Computed values

formula  symmetry  method  bulk modulus [GPa]
MgCdS2  P-4m2  r2SCAN  60
gadolinium gold aluminum silicide (Gd₂AuAl₆Si₄)  R3̄m, rhombohedral  r2SCAN  88